When Bi at the Σ17 (410)[001] symmetric tilt grain boundary in fcc Cu (most stable site, one solute atom per 0.79 nm²) is calculated with r²SCAN, the distance between the bismuth solute and its closest copper neighbor is 2.73 Å, the q_Bader of the Bi solute is 0.24 e and the site volume of the Bi solute from Voronoi tessellation is 16.3 Å^3.
We ran r²SCAN on Bi at the coincidence interface of Cu(111) with N-terminated TiN(111) (most stable site, one solute atom per 0.66 nm², matched at 4:3 surface cells, rotated by 30°, TiN strained by -2.4% and -2.4%) (remark: an idealized interface, with no sites tried inside the TiN) and found that its distance between the bismuth solute and its closest copper neighbor is 2.64 Å, its q_Bader of the Bi solute is 0.15 e and its site volume of the Bi solute from Voronoi tessellation is 13.4 Å^3.